First-principles data

Q: What does DFT-HSE06 give for an Ir-on-Ga substitution in beta-Ga2O3 (charge +1, spin 1/2, on the Ga site with 6 O at a mean 2.00 Å, about Cs symmetry, nucleus: Ga with 4 O at 1.82 to 1.88 Å, 3.37 Å from the atom with the most spin, mean of 2 alike) (remark: the isotropic part lacks core polarization)?
A: The ⁶⁹Ga principal hyperfine coupling constant (smallest in magnitude) is -14.7 MHz, the ⁶⁹Ga A-tensor eigenvalue of intermediate magnitude is -15.3 MHz and the gallium-69 hyperfine parameter along the principal axis of strongest coupling is -16.4 MHz.

Task: estimate the HSE06 ΔSCF on r2SCAN+rVV10 geometries result for a Ta atom (bonded to 5 O, and to O of the surface) of intact adsorbed Ta(OEt)5 on hydroxylated α-Al2O3(0001) (15.3 bridging OH/nm²) (surface coverage 0.73 nm⁻²) (remark: not checked against measurements; less sure for a transition metal in a compound).
Answer: core-level Ta 4f7/2 binding-energy shift (relative to Ta bonded to 5 O in gaseous Ta(OEt)5) -0.54 eV